| compound | space group | system | method | remark | result |
|---|---|---|---|---|---|
| SrCaNi2Sn2Ge4 | Amm2 | superlattice with 1/1 periodicity | SCAN | - | near-Fermi-level density of states (DOS, window half-width ≈ 0.4 eV) 0.353 states/eV per atom |
| Zr2CuAsP | P3m1 | superlattice with 2/2 periodicity | r2SCAN | - | near-Fermi-level density of states (DOS, window half-width ≈ 0.4 eV) 0.416 states/eV per atom |
| BaPtGaSnGe | Aem2 | 1 + 1 superlattice | r2SCAN | - | near-Fermi-level density of states (DOS, window half-width ≈ 0.4 eV) 0.340 states/eV per atom |
| Al | Cmcm | - | SOGGA | - | near-Fermi-level density of states (DOS, window half-width ≈ 0.4 eV) 0.412 states/eV per atom |
| Ni2AlSi2 | P-3m1 | - | AM05 | - | near-Fermi-level density of states (DOS, window half-width ≈ 0.4 eV) 0.295 states/eV per atom |
| LaMn2 | Fd-3m | - | PBEsol | not the ground state | near-Fermi-level density of states (DOS, window half-width ≈ 0.4 eV) 1.199 states/eV per atom; electron spin polarization in an energy window around E_F -8.28 %; maximum local spin moment 2.080 Bohr magnetons; magnetocrystalline anisotropy energy E_MCA (positive favors an easy axis) 0.000 meV atom⁻¹; K_u 0.000 MJ/m³; orbital moment m_orb of the most strongly magnetic element -0.007 Bohr magnetons |
| BaCuAs | P63/mmc | - | rev-vdW-DF2 | - | near-Fermi-level density of states (DOS, window half-width ≈ 0.4 eV) 0.181 states/eV per atom |
| CaYS2 | P4/mmm | - | PBEsol | - | near-Fermi-level density of states (DOS, window half-width ≈ 0.4 eV) 0.277 states/eV per atom |
| Sc6In2CN | P4/mmm | superlattice with 1/1 periodicity | PBEsol | - | near-Fermi-level density of states (DOS, window half-width ≈ 0.4 eV) 0.368 states/eV per atom |
| ordered RhAl0.5Ga0.5 | Fm-3m | superlattice with 1/1 periodicity | LDA | - | near-Fermi-level density of states (DOS, window half-width ≈ 0.4 eV) 0.414 states/eV per atom |
| Pd4AgAuSn2 | P4/mmm | 1 + 1 superlattice | HSE06 | - | near-Fermi-level density of states (DOS, window half-width ≈ 0.4 eV) 0.305 states/eV per atom |
| W2HfVS8 | Pmm2 | superlattice with 1/1 periodicity | rev-vdW-DF2 | - | near-Fermi-level density of states (DOS, window half-width ≈ 0.4 eV) 0.531 states/eV per atom |